Computed values

1. rhombohedral ZnSnBi2 in R3m: PET-MAD-S 1.6 (machine-learned potential) E_form 0.05 eV/atom
2. Ge5C3 in I-42m: PBEsol on HSE06 bands+SOC (remark: doubtful: the k-mesh, or the interpolation on it, may be too coarse) isotropically averaged hole mobility (T = 300 K) 576.2 cm² V⁻¹ s⁻¹, in-plane (ab) hole mobility at 300 K 611.2 cm² V⁻¹ s⁻¹, μh (∥ c, 300 K) 506.2 cm² V⁻¹ s⁻¹
3. Be3Hg2ZnS6 in P3m1: MS0 theoretical bandgap energy 0.64 eV
4. triclinic Sn5Pb3O12 in P1: DFT-PBEsol atomic volume 14.6 Å³ per atom
5. tetragonal ScHf2Rh3 in P4/mmm: AM05 E_form -0.88 eV/atom
6. orthorhombic FrK3I4 in Cmmm: r2SCAN+SOC reciprocal of the direction-averaged inverse hole effective mass 1.080 m₀
7. monoclinic Ac2YTl3Te6 in C2/m, +2% equibiaxial strain in (010): DFT-HSE06 theoretical smallest direct gap 2.196 eV, strain energy per atom 5.078 meV per atom, mean in-plane stress σ∥ (positive = tensile) 1.017 GPa
8. cubic Mo3Pd in Pm-3n: PBEsol+SOC DOS within ~0.2 eV of EF 1.000 states/eV per atom
9. tetragonal CaAgPO4 in I-4: r2SCAN+D3(BJ) atomic volume 16.3 Å³ per atom
10. orthorhombic Sc3Ti3In2 in Amm2: PET-OMat-S (machine-learned potential) E_form -0.16 eV/atom
11. hexagonal LaCu2Ga3 in P6/mmm, -1.6% equibiaxial strain in (10-10): DFT-HSE06 DOS within ~0.2 eV of EF 0.248 states/eV per atom, mean in-plane stress σ∥ (positive = tensile) -2.312 GPa
12. rhombohedral Lu2Mn3Fe in R-3m: DFT-r2SCAN DOS within ~0.2 eV of EF 1.109 states/eV per atom, spin polarization near EF -68.45 %, largest single-site spin moment (m_max) 3.649 Bohr magnetons